First-principles data

r2SCAN+D3(BJ) gives a sheet of ZrVSe4 in P2/m (1 layer) a mean density of states in a window of roughly ±0.2 eV centred on E_F of 0.284 states/eV per atom, a spin polarization ratio near the Fermi energy of 66.41 % and a maximum site-projected spin moment of 1.431 Bohr magnetons.